Simulation summary

With r²SCAN+rVV10, we obtain for the band of the Si-O stretch of OH bonded to Si (mixed with the bend of OH bonded to Si; motion of the slab's own bonds; the lower in wavenumber of 2 such; one mode per cell) at the reacting site before the step O-MoOCl3* + H2S → O-MoOCl2(SH)* + HCl (earlier: MoOCl4 binds at O-H and loses Cl as HCl) on (101)-oriented alpha-cristobalite SiO$_2$ with 4.9 Q3 Si-OH surface sites per nm² (lateral cell size 1.6 nm²) (remark: not checked against measurements; less sure, as it couples to atoms that were held) an infrared intensity per cell for polarization perpendicular to the surface of 35 km/mol.
With RPBE//rev-vdW-DF2, we obtain for the reaction Pt(acac)2(g) + 3/4 (CH3)3CNH2(g) → Pt(s) + 7/4 Hacac(g) + 3/4 CH3C(CH2)NH2(g) + 3/4 C2H4(g) + 1/2 CO(g) (Hacac: acetylacetone (enol), acac: acetylacetonate) (remark: this method missed its lab check, putting depositions too far uphill) a ΔE$_{el}$ for the reaction of 0.36 eV, a free energy of reaction, ΔG$_r$, at 200 °C and a partial pressure of 1 bar for each gas of -1.54 eV, a free energy of reaction, ΔG$_r$, at 300 °C and a partial pressure of 1 bar for each gas of -1.89 eV and a free energy of reaction, ΔG$_r$, at 400 °C and a partial pressure of 1 bar for each gas of -2.23 eV.
With HSE06, we obtain for Mg replacing Ga complexed with a H interstitial in zinc-blende GaAs in #216 (charge -1, spin 1/2, about Cs symmetry, nucleus: Ga with 4 As at 2.41 to 2.47 Å, 4.86 Å from the atom with the most spin) (remark: this charge is never the stable one; not fully relaxed) a net spin within the atom's Voronoi cell of 0.027 electrons, a s-projected spin magnetization within the atom's PAW sphere of 0.012 electrons and an integrated p spin density inside the atomic PAW sphere of 0.012 electrons.
Calculations on a C atom (bonded to 3 Si at 1.83 to 1.85 Å and 1 Al at 1.91 Å; bonded to the added Al; 4.0 Å into the 4H-SiC from the interface at the Si face (0001) of 4H-SiC) at Al on Si's site with added H (charge 0; 1.5 Å into the 4H-SiC from the interface at the Si face (0001) of 4H-SiC) in a stack of SiO$_2$ (nitrided) on SiC (4H polytype, polar planes) with r²SCAN ΔSCF on HSE06 geometries (remark: atoms' shifts narrowly missed their lab check; one small model of the interface) yield a XPS binding-energy shift of C 1s from the same atom's defect-free value of -0.50 eV.